Calculated properties

Ti4CoZn3 (space group P4/mmm), neutral Co-on-Zn antisite (next to 8 Ti and 6 Zn), 32-atom cell by LDA (remark: doubtful) -> average DOS within approximately ±0.4 eV of the Fermi level 1.008 states/eV per atom, spin polarization near the Fermi level 3.02 %
nickel monoboride (space group No. 15), neutral interstitial hydrogen atom (H_i), 32-atom supercell by MS-PBEl -> average DOS within approximately ±0.4 eV of the Fermi level 0.434 states/eV per atom
Y5S6 (space group No. 12) by TASK -> average DOS within approximately ±0.4 eV of the Fermi level 0.336 states/eV per atom
TaWC (space group No. 164), niobium atom occupying a tantalum lattice site (NbTa) (site 2 of 2), 6.25% Nb-doped by r²SCAN-L -> average DOS within approximately ±0.4 eV of the Fermi level 0.358 states/eV per atom
Hf5Ru6Sn (space group No. 71), neutral hafnium monovacancy (VHf) (site 3 of 3), 24-atom supercell by HSE06 -> average DOS within approximately ±0.4 eV of the Fermi level 0.373 states/eV per atom
HfZrBiSb (space group No. 164), germanium atom occupying an antimony lattice site (GeSb) (next to 6 Zr), 1 in every 8 substituted by LDA+SOC -> average DOS within approximately ±0.4 eV of the Fermi level 0.388 states/eV per atom
Sn2SiGe2 (space group No. 8), phosphorus atom occupying a germanium lattice site (PGe) (next to 1 Ge, 1 Si and 2 Sn), 25% P-doped by PBEsol -> average DOS within approximately ±0.4 eV of the Fermi level 0.257 states/eV per atom
Sc3Bi2Se (space group C2/m), Pb substituting for Bi (site 2 of 3), 1 in 12 by HSE06 -> average DOS within approximately ±0.4 eV of the Fermi level 0.319 states/eV per atom
TiPdTe4 (space group P-3m1), neutral Ti-on-Pd antisite, 24-atom cell by r²SCAN+rVV10 -> average DOS within approximately ±0.4 eV of the Fermi level 0.579 states/eV per atom
Cu3SbTe4 (space group I-42m), neutral Cu vacancy (site 1 of 2), 40-atom cell by r2SCAN -> average DOS within approximately ±0.4 eV of the Fermi level 0.363 states/eV per atom
CaZn2Sb2 (space group No. 38), silicon atom occupying an antimony lattice site (SiSb) (8-fold site), 1 in every 12 substituted by r2SCAN -> average DOS within approximately ±0.4 eV of the Fermi level 0.203 states/eV per atom
L12 TiPt3 (space group Pm-3m), Sc substituting for Ti, 1 in 8 by HSE06 (remark: doubtful) -> average DOS within approximately ±0.4 eV of the Fermi level 0.213 states/eV per atom
TaNb2MoCo8 (space group No. 115), vanadium atom occupying a niobium lattice site, 1 in every 4 substituted by r2SCAN (remark: doubtful: the cells may be in different spin or electronic states, so their differences needn't come from the stated change) -> average DOS within approximately ±0.4 eV of the Fermi level 1.037 states/eV per atom, net spin magnetisation per cell 28.28 μ_B
MoFeGa (space group No. 189) by HSE06 -> average DOS within approximately ±0.4 eV of the Fermi level 0.343 states/eV per atom
Pd2AuIn (space group P4/mmm), neutral H interstitial, 32-atom cell by r²SCAN+SOC -> average DOS within approximately ±0.4 eV of the Fermi level 0.199 states/eV per atom
PtCoMn4 (space group P21/m) by PBEsol (remark: doubtful) -> average DOS within approximately ±0.4 eV of the Fermi level 1.150 states/eV per atom, spin polarization near the Fermi level -5.63 %, largest single-site spin moment (m_max) 2.313 μ_B